MgSrSb [I4/mmm, tetragonal], external pressure of 4 GPa
functional: r2SCAN meta-GGA
lowest zone-center optical phonon frequency (negative if imaginary): 69.71 cm-1

CoPt3 [R-3m]
functional: HSE06 hybrid DFT
formation energy: -0.29 eV per atom

Sn6SiO8 [F-43m, cubic]
functional: AM05
calculated lowest direct band-gap energy E_dir: 1.818 eV

BiBaO2Br [I4mm, tetragonal]
functional: r2SCAN meta-GGA
lowest zone-center optical phonon frequency (negative if imaginary): 64.46 cm-1
average electronic part of the relative permittivity: 4.586
long-wavelength refractive index n_∞ averaged over polarisation directions: 2.142
refractive index difference n_e − n_o: -0.222

Rh2MoW [I4/mmm, tetragonal]
functional: DFT-LDA
density of states N(E) averaged over approximately E_F ± 0.2 eV: 0.495 states/eV per atom
mean Fermi speed: 7.084 10⁵ m/s

AlIr2Sr2Si [P4mm, tetragonal]
functional: PET-MAD-S 1.6 (machine-learned potential)
ω_max(Γ) of the simulation cell: 379.5 cm-1

cesium hexafluoroiodate(V) (CsIF6) [R-3, rhombohedral], ε_biax = +2% in the (10-10) plane
functional: HSE06 hybrid DFT
calculated lowest direct band-gap energy E_dir: 5.295 eV

PtSn2S4Se2 [C2/m, monoclinic], ε_biax = -0.5% in the (100) plane
functional: GW (G₀W₀@HSE06)
calculated VBM–CBM gap: 1.57 eV

Rh2Ti2SbAs [P-4m2, tetragonal]
functional: HSE06 hybrid DFT
θ_D^el: 372.8 K

Mg2HfZrCu4 [P4/mmm]
functional: DFT (PBEsol)
single-crystal elastic constant C33: 163.4 GPa
single-crystal elastic constant C44: 72.78 GPa
ν_VRH: 0.294
v_L (polycrystal): 4.941 km s⁻¹
S-wave velocity of the polycrystalline material: 2.669 km s⁻¹
θ_D^el: 355.3 K

PbZrCaSrO6 [R3, rhombohedral]
functional: MACE-MPA-0 (machine-learned potential)
V/N: 14.6 Å³/atom

MnPtRhTa [I-4m2, tetragonal]
functional: r2SCAN meta-GGA
V/N: 15.1 Å³/atom

CsLiMnTe2 [I-4m2]
functional: HSE06 hybrid DFT
remark: not the ground state
max. atomic spin moment m_s: 4.649 Bohr magnetons

Al2YSc2N5 [R-3m, rhombohedral]
functional: r2SCAN0
calculated lowest direct band-gap energy E_dir: 3.565 eV

GaInP2 [P3m1, trigonal]
functional: DFT (PBEsol)
formation energy: -0.27 eV per atom

BiLiCl6 [P312, trigonal]
functional: DFT (PBEsol)
single-crystal elastic constant C33: 33.43 GPa
single-crystal elastic constant C44: 4.72 GPa
ν_VRH: 0.307
v_L (polycrystal): 2.661 km s⁻¹
S-wave velocity of the polycrystalline material: 1.404 km s⁻¹
θ_D^el: 161.1 K